According to PBE, BaIn₄ [I4/mmm, no. 139] has an average DOS within approximately ±0.2 eV of the Fermi level of 0.300 states/eV per atom.

According to PBE, Ba₂HfPbO₆ [P4/mmm, no. 123] ((001)-plane biaxial strain: +3%, cell clamped out of plane) has an avg. NN distance rNN of 2.327 Å, a shortest Ba–neighbor distance in the first coordination shell of 3.047 Å and a largest Ba–ligand distance in the first coordination shell of 3.111 Å.